Q: What does HSE06 give for CuMgN (I4/mmm)?
A: The theoretical minimum direct band gap is 2.12 eV, the calculated density is 4.31 g cm⁻³ and the decomposition energy ΔE_d (compound minus competing phases) is 67 meV per atom.

Q: What does HSE06 give for Cs2MgI4 (Ama2)?
A: The theoretical minimum direct band gap is 4.93 eV.

Q: What does r2SCAN give for Sr2CrRuO6 (Cmc21)?
A: The calculated density is 5.72 g cm⁻³, the decomposition energy ΔE_d (compound minus competing phases) is 25 meV per atom and the E_coh is 5.44 eV/atom.

Task: estimate the r2SCAN result for LuPtGe (Pnma).
Answer: ΔH_f -1.18 eV/atom

Q: What does PBE give for HfTi5Sb2 (P-4m2)?
A: The calculated density is 7.43 g cm⁻³, the decomposition energy ΔE_d (compound minus competing phases) is 41 meV per atom, the E_coh is 5.11 eV/atom and the Fermi-level density of states is 1.76 per eV per atom.

Q: What does r2SCAN give for Rb2PtH6 (Fm-3m)?
A: The volume per atom is 17.1 Å3/atom.

Q: What does r2SCAN give for Cs2Sr8S9 (R-3m)?
A: The calculated density is 3.64 g cm⁻³, the decomposition energy ΔE_d (compound minus competing phases) is 51 meV per atom and the E_coh is 4.45 eV/atom.

Q: What does r2SCAN+rVV10 give for LiCdSb (F-43m)?
A: The bulk elastic modulus is 45 GPa.

Task: estimate the PBE result for TbMgAg (P-62m).
Answer: ΔH_f -0.29 eV/atom

Q: What does r2SCAN+D4 give for Bi(HSeO3)(SeO3) (Cmc21)?
A: The ΔH_f is -0.99 eV/atom.

Q: What does a test of r2SCAN+rVV10's magnetic order (no splitting calculated) give for MnWCl7 (P1)?
A: The mean altermagnetic spin-splitting energy calculated with the HSE06 hybrid functional is 0.000 eV.

Task: estimate the r2SCAN+U result for Ni6U2O11 (P4/mmm).
Answer: volume per atom 12.3 Å3/atom